Computed values

Crystal	Case	Method	Remark	Energy cost of deforming the surface to its adsorbed geometry [eV]	Adsorbate strain energy (distortion/interaction analysis) [eV]	Interaction term of the adsorption energy, with adsorbate and surface in their deformed geometries [eV]	Nonlocal dispersion contribution to the adsorption energy [eV]
thiophene adsorbed on amorphous SiO2 with 4.1 OH per nm²	molecularly adsorbed at 0.69 per nm²	r2SCAN+rVV10	one small patch, and a learned potential made the glass; the surface is metastable, as it has a lower form	0.02	0.01	-0.67	-0.36